Calculated properties

| Formula | System | Method | Remark | Result |
|---|---|---|---|---|
| splitting of the germanium–hydrogen bond of Ge(SiH3)3–H (a cluster mimicking SiGe) by the HF2⁻ anion in water | 3 additional explicit water molecules, 1 M etchant, direct pathway without adduct formation | LC-ωPBE-D3(BJ)/SMD//B3LYP-D4 | this method missed its lab check; the change with temperature is unreliable; ωB97M-V's barriers for Ge and SiGe are far above those from measured etch rates | log10 of the reaction rate per bond in 1/s from the Eyring equation at 80 °C with 1 M etchant -10.4 |
| H3PO4-assisted hydrolysis of the Si–N bond in the silicon nitride cluster model SiF3-N(SiH3)2 in aqueous solution | associative attack at 1 molar etchant, with 3 more water molecules included explicitly | ωB97M-V/C-PCM//B3LYP-D4 | this method missed its lab check; the change with temperature is unreliable; a lower path may exist; ωB97M-V's Si-N barriers are far below those from measured etch rates | log10 of the reaction rate per bond in 1/s from the Eyring equation at 80 °C with 1 M etchant 4.2; log10 of the reaction rate per bond in 1/s from the Eyring equation at 160 °C with 1 M etchant 3.6 |
| Sn-O bond-breaking step in the wet etch of Sn(OH)3-OSi(OH)3 (cluster model of Sn silicate) by aqueous H2O2 (O-O bond retained) | pathway with the entering group first bound to the metal, at 1 M etchant with 3 more explicit waters | ωB97M-V/C-PCM//B3LYP-D4 | this method missed its lab check; the change with temperature is unreliable; the metal has fewer neighbors than in many solids, so may react far more easily than its film; the metal may hold too few waters; ωB97M-V's barriers on metals are below measured ones; forms with a further bridge, which can be much lower, were left out | log10 of the reaction rate per bond in 1/s from the Eyring equation at 80 °C with 1 M etchant 5.2 |
| attack of H3PO4(aq) that breaks the Si–N bond of Si(NHSiH3)(NH2)2-NH2 (a cluster representing silicon nitride) | associative attack at 1 molar etchant, with 3 more water molecules included explicitly | LC-ωPBE-D3(BJ)/SMD//B3LYP-D4 | this method missed its lab check; the change with temperature is unreliable; ωB97M-V's Si-N barriers are far below those from measured etch rates | log10 of the reaction rate per bond in 1/s from the Eyring equation at 80 °C with 1 M etchant 6.7; log10 of the reaction rate per bond in 1/s from the Eyring equation at 160 °C with 1 M etchant 8.2 |